crystal, symmetry, system, theory, average distance d_avg from Zr to the 16 nearest atoms [Å]
ZrScCu4Ag6, Pmn21, "(2,2) superlattice", r²SCAN, 3.054